{"compound": "short-circuited Al/KNbO3/Al heterostructure (tetragonal P4mm film, all layers (001)-oriented)", "system": "17 cation planes thick, ending in NbO2, fcc Al strained to fit the film, abrupt single-domain model, planes counted from the interface that the polarization points away from", "method": "r2SCAN+rVV10", "remark": "not checked against measurements", "density of states at the Fermi level in cation plane 7 [per eV per cation]": 0.18, "density of states at the Fermi level in cation plane 8 [per eV per cation]": 0.0026, "density of states at the Fermi level in cation plane 9 [per eV per cation]": 0.17, "density of states at the Fermi level in cation plane 10 [per eV per cation]": 0.0028, "density of states at the Fermi level in cation plane 11 [per eV per cation]": 0.21, "density of states at the Fermi level in cation plane 12 [per eV per cation]": 0.0035}
{"compound": "interstitial H near the interface of Al2O3 on 4H-SiC(0001)", "system": "3.7 Å into the amorphous Al2O3 from interface 1, the Si face, (0001), of 4H-SiC against Al2O3, bonded to 1 O at charge +1, bonded to 2 Al at charge -1", "method": "r²SCAN", "remark": "one site in one model; a metastable level in HSE06; its depth differs with its charge; the same calculation in HSE06 missed its lab check", "transition level above valence band of 4H-SiC (0/-1) [eV]": 0.12}
{"compound": "amorphous phase of In-Ga-Zn-O with 1:1:4 cation stoichiometry", "system": "Zn atom (with a share of the trapped electrons; neighbours O at 1.96, 2.00 and 2.08 Å; nearest metal Zn at 2.58 Å; 5.12 Å from the defect) at interstitial H (charge -1; as a hydroxyl; nearest metals Zn at 2.5 Å, In at 2.5 Å, Zn at 2.6 Å, Zn at 2.6 Å and In at 2.7 Å)", "method": "HSE06 on r2SCAN geometries", "remark": "such values missed their lab check; a learned potential made the glass; it may ionize in a larger cell; metals trap two of the electrons, and in HSE06 such forms are almost never as stable as charge +1; includes a lasting rearrangement of the glass", "quadrupole coupling C_Q of ⁶⁷Zn [MHz]": 22.2, "field-gradient asymmetry η": 0.78}
{"compound": "isolated neutral Cs–Ta diatomic system", "system": "best candidate found for the electronic ground state", "method": "scalar-relativistic r2SCAN", "highest occupied orbital energy (0.4 Å apart) [eV]": -5.18, "highest occupied orbital energy (0.45 Å apart) [eV]": -3.76, "highest occupied orbital energy (0.5 Å apart) [eV]": -4.63, "highest occupied orbital energy (0.6 Å apart) [eV]": -4.40, "highest occupied orbital energy (0.7 Å apart) [eV]": -2.63, "highest occupied orbital energy (0.8 Å apart) [eV]": -3.76}
{"compound": "atomic Cl adlayer on Al/Rh-terminated RhAl(110)", "system": "cell cross-section 1.01 nm^2", "method": "rev-vdW-DF2", "work function (8.9 per nm²) [eV]": 6.01, "mean Bader charge per adsorbate (8.9 per nm²) [e]": -0.66, "work function (11.9 per nm²) [eV]": 5.87, "mean Bader charge per adsorbate (11.9 per nm²) [e]": -0.57}
{"compound": "TiN(111) with θ(O) = 1 at the next N sites and θ(H) = 1/3 on top of the O", "system": "reaction O-H* + Hf(NO3)4 → O-Hf(NO3)3* + HNO3, simulation cell cross-section 0.93 nm²", "method": "rev-vdW-DF2//r2SCAN+rVV10", "remark": "r2SCAN+rVV10 missed its lab check on barriers; a lower path may exist", "transition-state energy (relative to the separated reactants) [eV]": -0.32}
{"compound": "TiCl4 on bare La2O3(0001) in its hexagonal polymorph", "system": "coverage 0.83 × 10¹⁴ cm⁻², molecular state", "method": "RPA@PBEsol//r2SCAN+rVV10", "remark": "not checked against measurements", "adsorption energy (negative if bound) [eV]": -2.63}
{"compound": "vacuum-separated HfO2 (011) slab containing 8 cation planes and constructed from the non-centrosymmetric orthorhombic structure (space group Pca2_1)", "system": "polar axis along c, 4 H2O adsorbed on each surface per 37 Å² cell", "method": "one-shot HSE06 on r2SCAN+rVV10 orbitals and geometries", "remark": "not checked against measurements; some molecules are loosely bound and turn easily; sensitive to the arrangement of H; the k-mesh can miss a band edge", "electron affinity (from the bulk band edge, polarization's positive face) [eV]": 0.06, "electron affinity (from the bulk band edge, polarization's negative face) [eV]": 1.38}
{"compound": "CH3C(N)NC(CH2)CH2 adsorbed on Ni-terminated δ-Ni2Si(100) (axes b < a < c)", "method": "RPBE//rev-vdW-DF2", "remark": "the same calculation in rev-vdW-DF2 missed its lab check", "formation energy (against CH4(g), NH3(g) and H2(g)) [eV]": 7.35}
{"compound": "methylated amorphous SiO2 as a model for SiOCH, with 2.8 Si–CH3 nm⁻² and 1.4 OH nm⁻²", "system": "reaction O-H* + Ru(dmbd)(CO)3 → O-Ru(CO)3(dmbd·H)* (Ru(dmbd)(CO)3 = tricarbonyl(2,3-dimethylbutadiene)ruthenium), simulation cell cross-section 1.45 nm²", "method": "r2SCAN+rVV10", "remark": "not checked against measurements; one patch of a glass that a learned potential made; the slab may have a lower form", "reaction energy (from the separated reactants to the adsorbed products) [eV]": -0.70}
{"compound": "Nb", "space_group": "No. 229", "system": "point defect Ga_Nb", "method": "GGA-PBEsol", "remark": "this method missed its lab check", "relaxation volume [Å³]": -3.1}
{"compound": "In2O3 (bixbyite), (111) surface, no adsorbates", "system": "reaction InCl3* + pyridine(g) → InCl3(py)* (py = pyridine) at a top In atom (originally bonded to 5 O), 1.78 nm^2 surface supercell", "method": "ωB97M-V//r2SCAN+rVV10", "remark": "not checked against measurements; a state may be metastable; the last uptake includes an O atom's return to its site", "reaction energy of the ligand's uptake [eV]": -0.87}
{"compound": "gas-phase reaction Pt(MeCp)Me3 + H2O → Pt(MeCp)Me2(OH) + CH4", "method": "ωB97M-V//PBE0-D3(BJ)", "remark": "not checked against measurements", "reaction enthalpy at 298 K [kJ/mol]": 31.1, "Gibbs energy of reaction at 298 K and 1 bar [kJ/mol]": 35, "Gibbs energy of reaction at 500 K and 1 bar [kJ/mol]": 37, "Gibbs energy of reaction at 700 K and 1 bar [kJ/mol]": 38}
{"compound": "the gas-phase reaction WF6(OH2) → WF6 + H2O", "method": "CCSD(T)//PBE0-D3(BJ)", "remark": "a ligand is only loosely held", "bond dissociation enthalpy at 298 K [kJ/mol]": 3.1}
{"compound": "the reaction Ru(CH2CHCH2)2* + H* → Ru(CH2CHCH2)* + CH3CHCH2* on Ru(0001)", "method": "RPBE//rev-vdW-DF2", "remark": "the barrier may be far too high, as the path may not begin at the reactant's lowest pose", "activation barrier from the separately adsorbed reactants [eV]": 1.12}
{"compound": "gas-phase dissociation GaMe2(NC4H8)⁺ → GaMe2 + NC4H8⁺ (rearranged)", "system": "ligand: pyrrolidino", "method": "ωB97M-V//ωB97X-D3(BJ)", "remark": "not checked against measurements", "dissociation energy at 0 K [eV]": 1.39}